Calculated properties

Sr2Pb4O4BrCl3 (space group No. 1); LDA; E_mix (ref. SrPb2O2Cl2 and SrPb2O2Br2, both C2/m): 1.110 meV/atom
SrPb2O2BrCl (space group No. 2); B1WC (remark: doubtful: it includes the strain energy of another functional's geometry); E_mix (ref. SrPb2O2Cl2 and SrPb2O2Br2, both C2/m): 1.273 meV/atom